According to DFT-r2SCAN, an unsupported 0.71-nm-thick nanosheet with (111) faces, made of Au (Fm-3m, No. 225) (thickness: 3 atomic layers, adsorbate: F (ordered, top side only), coverage: 6.8 atoms/nm²) (remark: not checked against measurements) has an adsorption energy per F atom (against ½ F2, negative if bound, without zero-point energy) of -1.79 eV.
At the RPBE on rescaled r2SCAN geometries level, an unsupported 0.67-nm-thick nanosheet with (100) faces, made of NbP (I4_1md, No. 109) (thickness: 4 atomic layers, adsorbate: F (ordered, top side only), coverage: 2.6 atoms/nm²) (remark: not checked against measurements) shows an adsorption energy per F atom (against ½ F2, negative if bound, without zero-point energy) of -4.61 eV.